Calculated properties

- LaCO (space group C2/m), conduction-band electrons: HSE06 with spin–orbit coupling Seebeck coefficient (1e+18 cm⁻³ doping, 900 K) -755 uV/K, Seebeck coefficient (1e+19 cm⁻³ doping, 900 K) -557 uV/K, Seebeck coefficient (1e+20 cm⁻³ doping, 900 K) -360 uV/K, Seebeck coefficient (1e+21 cm⁻³ doping, 900 K) -170 uV/K
- MgZn2O3 (space group Imm2), holes: HSE06 with spin–orbit coupling Seebeck coefficient (1e+18 cm⁻³ doping, 900 K) 820 uV/K, Seebeck coefficient (1e+19 cm⁻³ doping, 900 K) 622 uV/K, Seebeck coefficient (1e+20 cm⁻³ doping, 900 K) 425 uV/K, Seebeck coefficient (1e+21 cm⁻³ doping, 900 K) 237 uV/K